According to G0W0@ωB97X-D3(BJ)//ωB97X-D3(BJ), gaseous HfOCl (name: chlorooxohafnium) (remark: not checked against measurements) has an E$_{B}$ of occupied level 7 (numbered from the HOMO, degenerate levels grouped) of 13.1 eV, an E$_{B}$ of occupied level 8 (numbered from the HOMO, degenerate levels grouped) of 24.4 eV and an E$_{B}$ of occupied level 9 (numbered from the HOMO, degenerate levels grouped) of 26.5 eV. At the G0W0@ωB97X-D3(BJ)//ωB97X-D3(BJ) level, gaseous Ta(NEt)Cl3 (name: trichloro(ethylimido)tantalum) (remark: not checked against measurements) shows an E$_{B}$ of occupied level 7 (numbered from the HOMO, degenerate levels grouped) of 14.0 eV, an E$_{B}$ of occupied level 8 (numbered from the HOMO, degenerate levels grouped) of 14.2 eV, an E$_{B}$ of occupied level 9 (numbered from the HOMO, degenerate levels grouped) of 15.6 eV, an E$_{B}$ of occupied level 10 (numbered from the HOMO, degenerate levels grouped) of 16.2 eV, an E$_{B}$ of occupied level 11 (numbered from the HOMO, degenerate levels grouped) of 19.9 eV and an E$_{B}$ of occupied level 12 (numbered from the HOMO, degenerate levels grouped) of 23.2 eV. At the G0W0@ωB97X-D3(BJ)//ωB97X-D3(BJ) level, gaseous Ti(GeH3)Cl3 (name: trichloro(germyl)titanium) (remark: not checked against measurements) shows an E$_{B}$ of occupied level 7 (numbered from the HOMO, degenerate levels grouped) of 13.9 eV, an E$_{B}$ of occupied level 8 (numbered from the HOMO, degenerate levels grouped) of 18.4 eV and an E$_{B}$ of occupied level 9 (numbered from the HOMO, degenerate levels grouped) of 24.8 eV. According to G0W0@ωB97X-D3(BJ)//ωB97X-D3(BJ), gaseous AsH2(NEtMe) (name: (ethylmethylamino)arsine) has an E$_{B}$ of occupied level 7 (numbered from the HOMO, degenerate levels grouped) of 14.1 eV, an E$_{B}$ of occupied level 8 (numbered from the HOMO, degenerate levels grouped) of 14.9 eV, an E$_{B}$ of occupied level 9 (numbered from the HOMO, degenerate levels grouped) of 15.8 eV, an E$_{B}$ of occupied level 10 (numbered from the HOMO, degenerate levels grouped) of 16.1 eV and an E$_{B}$ of occupied level 11 (numbered from the HOMO, degenerate levels grouped) of 18.7 eV. At the G0W0@ωB97X-D3(BJ)//ωB97X-D3(BJ) level, gaseous NbCl5(PMe3) (name: pentachloro(trimethylphosphine)niobium) (remark: not checked against measurements) shows an E$_{B}$ of occupied level 7 (numbered from the HOMO, degenerate levels grouped) of 13.2 eV, an E$_{B}$ of occupied level 8 (numbered from the HOMO, degenerate levels grouped) of 13.4 eV, an E$_{B}$ of occupied level 9 (numbered from the HOMO, degenerate levels grouped) of 13.7 eV, an E$_{B}$ of occupied level 10 (numbered from the HOMO, degenerate levels grouped) of 13.7 eV, an E$_{B}$ of occupied level 11 (numbered from the HOMO, degenerate levels grouped) of 14.5 eV and an E$_{B}$ of occupied level 12 (numbered from the HOMO, degenerate levels grouped) of 15.0 eV. At the G0W0@ωB97X-D3(BJ)//ωB97X-D3(BJ) level, gaseous BCl2(NC4H8) (name: dichloro(pyrrolidino)borane) shows an E$_{B}$ of occupied level 7 (numbered from the HOMO, degenerate levels grouped) of 12.8 eV, an E$_{B}$ of occupied level 8 (numbered from the HOMO, degenerate levels grouped) of 13.4 eV, an E$_{B}$ of occupied level 9 (numbered from the HOMO, degenerate levels grouped) of 13.9 eV, an E$_{B}$ of occupied level 10 (numbered from the HOMO, degenerate levels grouped) of 14.5 eV, an E$_{B}$ of occupied level 11 (numbered from the HOMO, degenerate levels grouped) of 15.1 eV and an E$_{B}$ of occupied level 12 (numbered from the HOMO, degenerate levels grouped) of 15.2 eV. At the G0W0@ωB97X-D3(BJ)//ωB97X-D3(BJ) level, gaseous Se(SiH3) (name: (silyl)selenium) (remark: not checked against measurements) shows an E$_{B}$ of occupied level 7 (numbered from the HOMO, degenerate levels grouped) of 13.4 eV, an E$_{B}$ of occupied level 8 (numbered from the HOMO, degenerate levels grouped) of 17.8 eV, an E$_{B}$ of occupied level 9 (numbered from the HOMO, degenerate levels grouped) of 18.0 eV, an E$_{B}$ of occupied level 10 (numbered from the HOMO, degenerate levels grouped) of 21.3 eV and an E$_{B}$ of occupied level 11 (numbered from the HOMO, degenerate levels grouped) of 22.3 eV. According to G0W0@ωB97X-D3(BJ)//ωB97X-D3(BJ), gaseous GeMe3(CH2Ph) (name: (benzyl)trimethylgermane) has an E$_{B}$ of occupied level 7 (numbered from the HOMO, degenerate levels grouped) of 13.5 eV, an E$_{B}$ of occupied level 8 (numbered from the HOMO, degenerate levels grouped) of 13.7 eV, an E$_{B}$ of occupied level 9 (numbered from the HOMO, degenerate levels grouped) of 14.1 eV, an E$_{B}$ of occupied level 10 (numbered from the HOMO, degenerate levels grouped) of 14.3 eV, an E$_{B}$ of occupied level 11 (numbered from the HOMO, degenerate levels grouped) of 14.3 eV and an E$_{B}$ of occupied level 12 (numbered from the HOMO, degenerate levels grouped) of 15.4 eV. At the G0W0@ωB97X-D3(BJ)//ωB97X-D3(BJ) level, gaseous Fe(CO)4(SMe2) (name: tetracarbonyl(dimethyl sulfide)iron) (remark: not checked against measurements) shows an E$_{B}$ of occupied level 7 (numbered from the HOMO, degenerate levels grouped) of 14.1 eV, an E$_{B}$ of occupied level 8 (numbered from the HOMO, degenerate levels grouped) of 14.2 eV, an E$_{B}$ of occupied level 9 (numbered from the HOMO, degenerate levels grouped) of 15.0 eV, an E$_{B}$ of occupied level 10 (numbered from the HOMO, degenerate levels grouped) of 15.2 eV, an E$_{B}$ of occupied level 11 (numbered from the HOMO, degenerate levels grouped) of 15.7 eV and an E$_{B}$ of occupied level 12 (numbered from the HOMO, degenerate levels grouped) of 15.8 eV. At the G0W0@ωB97X-D3(BJ)//ωB97X-D3(BJ) level, gaseous SnH2Et (name: ethyldihydridotin) (remark: not checked against measurements) shows an E$_{B}$ of occupied level 7 (numbered from the HOMO, degenerate levels grouped) of 13.2 eV, an E$_{B}$ of occupied level 8 (numbered from the HOMO, degenerate levels grouped) of 14.4 eV, an E$_{B}$ of occupied level 9 (numbered from the HOMO, degenerate levels grouped) of 15.5 eV, an E$_{B}$ of occupied level 10 (numbered from the HOMO, degenerate levels grouped) of 15.9 eV, an E$_{B}$ of occupied level 11 (numbered from the HOMO, degenerate levels grouped) of 16.4 eV and an E$_{B}$ of occupied level 12 (numbered from the HOMO, degenerate levels grouped) of 20.4 eV. According to G0W0@ωB97X-D3(BJ)//ωB97X-D3(BJ), gaseous Ti(SH) (name: (sulfanyl)titanium) (remark: not checked against measurements) has an E$_{B}$ of occupied level 7 (numbered from the HOMO, degenerate levels grouped) of 13.0 eV and an E$_{B}$ of occupied level 8 (numbered from the HOMO, degenerate levels grouped) of 20.9 eV. At the G0W0@ωB97X-D3(BJ)//ωB97X-D3(BJ) level, gaseous ZrF4(NH3) (name: amminetetrafluorozirconium) (remark: not checked against measurements) shows an E$_{B}$ of occupied level 7 (numbered from the HOMO, degenerate levels grouped) of 29.7 eV, an E$_{B}$ of occupied level 8 (numbered from the HOMO, degenerate levels grouped) of 34.7 eV, an E$_{B}$ of occupied level 9 (numbered from the HOMO, degenerate levels grouped) of 35.8 eV and an E$_{B}$ of occupied level 10 (numbered from the HOMO, degenerate levels grouped) of 39.9 eV. At the G0W0@ωB97X-D3(BJ)//ωB97X-D3(BJ) level, gaseous Au(NH3) (name: amminegold) (remark: not checked against measurements) shows an E$_{B}$ of occupied level 7 (numbered from the HOMO, degenerate levels grouped) of 13.7 eV, an E$_{B}$ of occupied level 8 (numbered from the HOMO, degenerate levels grouped) of 18.0 eV and an E$_{B}$ of occupied level 9 (numbered from the HOMO, degenerate levels grouped) of 28.9 eV. According to G0W0@ωB97X-D3(BJ)//ωB97X-D3(BJ), gaseous SeH(NEt2) (name: (diethylamido)hydridoselenium) has an E$_{B}$ of occupied level 7 (numbered from the HOMO, degenerate levels grouped) of 13.4 eV, an E$_{B}$ of occupied level 8 (numbered from the HOMO, degenerate levels grouped) of 14.2 eV, an E$_{B}$ of occupied level 9 (numbered from the HOMO, degenerate levels grouped) of 14.9 eV, an E$_{B}$ of occupied level 10 (numbered from the HOMO, degenerate levels grouped) of 15.3 eV, an E$_{B}$ of occupied level 11 (numbered from the HOMO, degenerate levels grouped) of 16.1 eV and an E$_{B}$ of occupied level 12 (numbered from the HOMO, degenerate levels grouped) of 16.3 eV. At the G0W0@ωB97X-D3(BJ)//ωB97X-D3(BJ) level, gaseous MoCl5(NH2) (name: amidopentachloromolybdenum) (remark: not checked against measurements) shows an E$_{B}$ of occupied level 7 (numbered from the HOMO, degenerate levels grouped) of 13.0 eV, an E$_{B}$ of occupied level 8 (numbered from the HOMO, degenerate levels grouped) of 13.4 eV, an E$_{B}$ of occupied level 9 (numbered from the HOMO, degenerate levels grouped) of 14.1 eV, an E$_{B}$ of occupied level 10 (numbered from the HOMO, degenerate levels grouped) of 14.4 eV, an E$_{B}$ of occupied level 11 (numbered from the HOMO, degenerate levels grouped) of 14.7 eV and an E$_{B}$ of occupied level 12 (numbered from the HOMO, degenerate levels grouped) of 16.1 eV. According to G0W0@ωB97X-D3(BJ)//ωB97X-D3(BJ), gaseous NbBr2 (name: niobium dibromide) (remark: not checked against measurements) has an E$_{B}$ of occupied level 7 (numbered from the HOMO, degenerate levels grouped) of 13.1 eV, an E$_{B}$ of occupied level 8 (numbered from the HOMO, degenerate levels grouped) of 23.5 eV and an E$_{B}$ of occupied level 9 (numbered from the HOMO, degenerate levels grouped) of 24.0 eV. At the G0W0@ωB97X-D3(BJ)//ωB97X-D3(BJ) level, gaseous Se(CF3)Cl (name: chloro(trifluoromethyl)selenium) shows an E$_{B}$ of occupied level 7 (numbered from the HOMO, degenerate levels grouped) of 16.4 eV, an E$_{B}$ of occupied level 8 (numbered from the HOMO, degenerate levels grouped) of 17.4 eV and an E$_{B}$ of occupied level 9 (numbered from the HOMO, degenerate levels grouped) of 19.2 eV.